CeNiBC (P4/nmm) by DFT-r2SCAN (remark: the magnetic order is undecided) => total magnetic moment per atom 0.10 μ_B/atom
orthorhombic Mn5FeCo6 (Cmmm) by DFT-r2SCAN => total magnetic moment per atom 2.10 μ_B/atom
tetragonal NaAlS2 (I-42d) by DFT-r2SCAN => total magnetic moment per atom 0.00 μ_B/atom
orthorhombic RhPSe (Pbca) by DFT-r2SCAN => total magnetic moment per atom 0.00 μ_B/atom
Mg2Si2As3P (C2) by DFT-r2SCAN => total magnetic moment per atom 0.00 μ_B/atom
monoclinic SrWN3 (C2/m) by DFT-r2SCAN => total magnetic moment per atom 0.00 μ_B/atom
Cs2TlYBr6 (Fm-3m) by r²SCAN+rVV10 => total magnetic moment per atom 0.00 μ_B/atom
hexagonal Cu3In (P63/mmc) by DFT-r2SCAN => total magnetic moment per atom 0.00 μ_B/atom
orthorhombic CuP4Se4I (Cmce) by r²SCAN+rVV10 => total magnetic moment per atom 0.00 μ_B/atom
orthorhombic Sr2CdAs2 (Cmc21) by DFT-HSE06 => total magnetic moment per atom 0.00 μ_B/atom
β-ferrous molybdate (C2/m) by r²SCAN+U+rVV10 => total magnetic moment per atom 0.00 μ_B/atom
hexagonal gadolinium indate by DFT-HSE06 (remark: the magnetic order is undecided) => total magnetic moment per atom 0.47 μ_B/atom